DFT-HSE06 run on Al3 Co3 Ga1 [R-3m, rhombohedral] finished: density of states within about 0.4 eV of the Fermi level = 0.264 states/eV per atom, spin polarisation near the Fermi level = 23.68 %, largest spin moment on one atom = 0.573 μB
DFT (LDA) run on Hf2IrPd, (001) film, about 9 Å thick (on the ordered crystal's own axes) finished: work function = 3.99 eV